Calculated properties

| crystal | space group | case | method | remark | result |
|---|---|---|---|---|---|
| strontium hafnium tin oxide (Sr₄Hf₃SnO₁₂) | P-1, triclinic | (001)-oriented surface, top layer 2 O, then 2 Hf, from the bulk band edges | r²SCAN | - | VBM depth below vacuum 6.1 eV |
| AlN | - | Ge migration by the interstitial mechanism, wurtzite, charge 0 | RPA+ on r²SCAN's orbitals | this method missed its lab check | migration energy barrier Em within the (0 0 1) plane 1.14 eV |
| MAB phase Mn₂AlB₂ | - | neutral boron vacancy, boron chemical potential at its upper limit | r²SCAN | - | energy of formation 1.8 eV |
| MnCoP | Pnma | (001) surface, ending in Mn over P | r²SCAN | - | surface energy per unit area 2.0 J/m² |
| vanadium chromium carbide (VCr₂C₂) | Cmcm, orthorhombic | (001)-oriented surface, top layer VC, then Cr and, on the other side, top layer Cr, then C | r²SCAN | - | γ_avg 2.38 J/m²; tensile surface stress averaged over both faces and all in-plane directions 1.5 N/m |
| α-SnO | P4/nmm, tetragonal | pair made of a potassium dopant on a tin site and an indium dopant on a tin site | HSE | - | pair binding energy (> 0 is attractive) for In_Sn⁻ + K_Sn⁻ + 2 h⁺ → (In_Sn–K_Sn)⁰ 0.14 eV; pair binding energy (> 0 is attractive) for In_Sn⁻ + K_Sn⁻ → (In_Sn–K_Sn)²⁻ -0.13 eV |
| EuSb2F12 | C2 | - | r²SCAN+rVV10 | - | nearest-neighbour bond length d(Sb–F) 1.86 Å; nearest-neighbour bond length d(Eu–F) 2.41 Å |
| FeCo3Ga2 | P-3m1 | (10-11) surface, ending in half a plane of Ga over 3 Co | r²SCAN | - | μ_loc (topmost Fe atoms) 2.92 Bohr magnetons |
| MoO3 | R3c | (11-20) surface, ending in half a plane of O over half a plane of O and O | r²SCAN | - | energy of filled surface states above the top of the valence band 0.50 eV; tensile surface stress τ averaged over in-plane directions 0.3 N/m |
| anticotunnite Li₂O | - | lithium vacancy, Wyck. 4c, x/a = 0.01, y/b = 0.25, z/c = 0.16 | r²SCAN with HSE06 band edges | further charges may be stable | number of unpaired electrons per defect of charge 0 1; number of unpaired electrons per defect of charge -1 0.00 |
| intermetallic ScPtAl | Pnma, orthorhombic | (001)-oriented surface, top layer Sc, then Pt | r²SCAN | - | electron work function 3.6 eV |
| C6H4CuN5 | P-1 | (011) surface, ending in half a plane of H over H | r²SCAN+rVV10 | - | displacement of surface hydrogen atoms away from the middle of the slab 0.05 Å |